* monoclinic Ba$_{2}$Ag$_{7}$Zn$_{2}$ (C2/m): r2SCAN bare conduction-electron plasma energy E$_{p}$ 4.01 eV, minimum unscreened plasma energy over polarizations 2.16 eV, lowest-energy plasmon 7.42 eV, LSPR quality factor −ε′/ε″ (λ = 633 nm) 1.4, α$_{s}$ (opaque sample) 28 %, visible transmittance T$_{vis}$ at a film thickness of 10 nm 46 %
* tetragonal Y$_{3}$HfGa$_{12}$ (P4/mmm): r2SCAN bare conduction-electron plasma energy E$_{p}$ 5.72 eV, minimum unscreened plasma energy over polarizations 5.33 eV, lowest-energy plasmon 14.31 eV, LSPR quality factor −ε′/ε″ (λ = 633 nm) 0.39, α$_{s}$ (opaque sample) 28 %, visible transmittance T$_{vis}$ at a film thickness of 10 nm 13 %
* rhombohedral BaMg$_{2}$Ag$_{2}$Sn$_{2}$ (R$\bar{3}$m): r2SCAN bare conduction-electron plasma energy E$_{p}$ 3.55 eV, minimum unscreened plasma energy over polarizations 2.71 eV, lowest-energy plasmon 10.83 eV, α$_{s}$ (opaque sample) 53 %, visible transmittance T$_{vis}$ at a film thickness of 10 nm 24 %, width of the photon-energy range with hyperbolic dispersion 0.00 eV
* cubic TiMoFe$_{4}$ (F$\bar{4}$3m): r2SCAN bare conduction-electron plasma energy E$_{p}$ 3.29 eV, lowest-energy plasmon 9.66 eV, α$_{s}$ (opaque sample) 38 %, visible transmittance T$_{vis}$ at a film thickness of 10 nm 15 %, average interband ε₂ between 800 and 2500 nm 52
* Heusler ErAg2In: r2SCAN bare conduction-electron plasma energy E$_{p}$ 5.04 eV, lowest-energy plasmon 11.95 eV, LSPR quality factor −ε′/ε″ (λ = 633 nm) 0.01, α$_{s}$ (opaque sample) 42 %, visible transmittance T$_{vis}$ at a film thickness of 10 nm 23 %, average interband ε₂ between 800 and 2500 nm 19
* orthorhombic MgNiAl (Imma): r2SCAN bare conduction-electron plasma energy E$_{p}$ 4.97 eV, minimum unscreened plasma energy over polarizations 3.88 eV, lowest-energy plasmon 15.17 eV, LSPR quality factor −ε′/ε″ (λ = 633 nm) 0.28, α$_{s}$ (opaque sample) 37 %, visible transmittance T$_{vis}$ at a film thickness of 10 nm 26 %
* tetragonal ScNbGe (P4/nmm): r2SCAN bare conduction-electron plasma energy E$_{p}$ 3.75 eV, minimum unscreened plasma energy over polarizations 2.66 eV, lowest-energy plasmon 17.38 eV, α$_{s}$ (opaque sample) 47 %, visible transmittance T$_{vis}$ at a film thickness of 10 nm 22 %, width of the photon-energy range with hyperbolic dispersion 0.00 eV
* hexagonal Mg$_{5}$Ga$_{6}$ (P6$_{3}$/mcm): r2SCAN bare conduction-electron plasma energy E$_{p}$ 6.09 eV, minimum unscreened plasma energy over polarizations 4.29 eV, lowest-energy plasmon 13.11 eV, LSPR quality factor −ε′/ε″ (λ = 633 nm) 0.43, α$_{s}$ (opaque sample) 25 %, visible transmittance T$_{vis}$ at a film thickness of 10 nm 11 %
* AuIn (Cmcm): r2SCAN bare conduction-electron plasma energy E$_{p}$ 7.66 eV, minimum unscreened plasma energy over polarizations 7.24 eV, lowest-energy plasmon 11.32 eV, LSPR quality factor −ε′/ε″ (λ = 633 nm) 0.99, α$_{s}$ (opaque sample) 20 %, visible transmittance T$_{vis}$ at a film thickness of 10 nm 16 %
* monoclinic Sc$_{2}$CoSi$_{3}$ (Cm): r2SCAN bare conduction-electron plasma energy E$_{p}$ 3.16 eV, minimum unscreened plasma energy over polarizations 2.69 eV, lowest-energy plasmon 17.67 eV, LSPR quality factor −ε′/ε″ (λ = 633 nm) 0.02, α$_{s}$ (opaque sample) 43 %, visible transmittance T$_{vis}$ at a film thickness of 10 nm 23 %
* cubic TiPdPtGa (F$\bar{4}$3m): r2SCAN bare conduction-electron plasma energy E$_{p}$ 3.99 eV, lowest-energy plasmon 13.52 eV, α$_{s}$ (opaque sample) 47 %, visible transmittance T$_{vis}$ at a film thickness of 10 nm 30 %, average interband ε₂ between 800 and 2500 nm 35
* tetragonal HfNi$_{2}$B$_{2}$ (I4/mmm): r2SCAN bare conduction-electron plasma energy E$_{p}$ 4.95 eV, minimum unscreened plasma energy over polarizations 3.87 eV, lowest-energy plasmon 20.45 eV, LSPR quality factor −ε′/ε″ (λ = 633 nm) 0.35, α$_{s}$ (opaque sample) 36 %, visible transmittance T$_{vis}$ at a film thickness of 10 nm 29 %
* trigonal YHfCu$_{2}$Sn$_{2}$ (P$\bar{3}$m1): r2SCAN bare conduction-electron plasma energy E$_{p}$ 3.50 eV, minimum unscreened plasma energy over polarizations 1.98 eV, lowest-energy plasmon 13.86 eV, α$_{s}$ (opaque sample) 51 %, visible transmittance T$_{vis}$ at a film thickness of 10 nm 31 %, width of the photon-energy range with hyperbolic dispersion 0.18 eV
* cubic LaScMgGa (F$\bar{4}$3m): r2SCAN bare conduction-electron plasma energy E$_{p}$ 2.78 eV, lowest-energy plasmon 12.36 eV, LSPR quality factor −ε′/ε″ (λ = 633 nm) 0.00, α$_{s}$ (opaque sample) 43 %, visible transmittance T$_{vis}$ at a film thickness of 10 nm 20 %, average interband ε₂ between 800 and 2500 nm 29
* orthorhombic ScZr$_{5}$ (Cmmm): r2SCAN bare conduction-electron plasma energy E$_{p}$ 4.46 eV, minimum unscreened plasma energy over polarizations 4.35 eV, lowest-energy plasmon 7.71 eV, LSPR quality factor −ε′/ε″ (λ = 633 nm) 0.35, α$_{s}$ (opaque sample) 36 %, visible transmittance T$_{vis}$ at a film thickness of 10 nm 27 %
* tetragonal AcC$_{2}$ (I4/mmm): r2SCAN bare conduction-electron plasma energy E$_{p}$ 5.68 eV, minimum unscreened plasma energy over polarizations 5.20 eV, lowest-energy plasmon 3.10 eV, transparency window width above the plasmon energy 1.08 eV, LSPR quality factor −ε′/ε″ (λ = 633 nm) 5.6, α$_{s}$ (opaque sample) 21 %